Computed values

When the CH₂CHCCH₂* + O* → CH₂CHCCH* + OH* step on the (211) surface of Rh is calculated with rev-vdW-DF2 (remark: not checked against measurements), the ΔE_rxn (species adsorbed separately) is -0.61 eV.